DFT results

## X2-Y2SiO5 (space group #15), point defect Sr_{Y} (6-fold site), 1 in every 8 substituted
MS0 results
net magnetic moment of the simulation cell (spin only): 1 μB
largest single-site spin moment (m_max): 0.471 μB